crystal & symmetry & system & measured & functional & remark & result \\
\hline
C₅N₄ & R3c & - & - & mBJ & - & hole mass (harmonic mean over directions) 3.211 m_e \\
SrIn & R-3m & started as CuPt type & - & PBEsol & - & elastic constant C13 19.26 GPa; elastic constant C33 63.77 GPa; elastic constant C44 22.54 GPa; energy relative to the R-3m structure 118.7 meV/atom; Poisson's ratio (Hill average) 0.337; longitudinal speed of sound in a polycrystal 2.789 km/s \\
C₈H₆I₄ & P1̄ & - & - & r2SCAN+D3(BJ) & - & lowest optical phonon at the zone centre (negative if imaginary) 25.73 cm⁻¹ \\
Al₈Nb & I4/mmm & - & - & optPBE-vdW & - & density of states within about 0.2 eV of the Fermi level 0.608 states/eV per atom \\
CaO2 & Pna21 & - & - & DD-r2SCANH & - & computed band gap 7.41 eV \\
SnFe₂ & P6₃/mmc & - & - & HSE06 & doubtful: it includes the strain energy of another functional's geometry & formation energy 0.30 eV per atom \\
Sn₄Se₃Te & Cmmm & (010) in-plane biaxial strain of +1.2% & - & mBEEF & - & energy relative to the unstrained cell 2.887 meV/atom; mean in-plane stress, positive in tension 1.500 GPa \\
Co2PtFe4 & I4mm & - & - & PBEsol+DMFT & - & largest lasting moment of a d shell in the paramagnet 2.424 μB; largest instantaneous moment of a d shell 2.705 μB \\
IrSF & P3m1 & - & - & HSE06+D3 & - & lattice constant a 3.344 Å; lattice constant c 4.885 Å; density 8.537 g/cm³; mean distance to the nearest neighbour 2.247 Å \\
MnAgNaTe₂ & Cm & 1 GPa & - & PBEsol+DMFT & - & largest lasting moment of a d shell in the paramagnet 4.803 μB; largest instantaneous moment of a d shell 4.824 μB \\
Fe₉CrV₂ & P4/mmm & - & - & r2SCAN & doubtful & net magnetic moment 1.12 μB per atom \\
In₂Mg₂O₅ & P6₃/mmc & - & - & LDA & doubtful: it includes the strain energy of another functional's geometry & formation energy -2.27 eV per atom \\
SnHf₂O & Fdd2 & 8 GPa & - & r2SCAN & - & lattice constant a 5.600 Å; lattice constant b 9.444 Å; lattice constant c 10.44 Å; density 11.83 g/cm³; mean distance to the nearest neighbour 2.303 Å; shortest distance from Sn to its first shell of neighbours 3.024 Å \\
silicon dioxide & P2₁2₁2₁ & +2% (010) biaxial strain, out-of-plane dimension fixed & SiO2 (amorphous): electron mass = 0.5 m_e (film, tunnelling effective mass, thermally grown thin oxide, Fowler-Nordheim tunnelling) & PBEsol & - & mean electron effective mass 0.55 electron masses \\
Cu₂SiSe₄ & I4̄2m & +2.4% (110) biaxial strain, out-of-plane dimension fixed & - & LDA & - & density of states within about 0.2 eV of the Fermi level 0.859 states/eV per atom \\
CoTiGe & P6̄2m & 10 GPa & - & r2SCAN & - & volume 12.9 Å³ per atom \\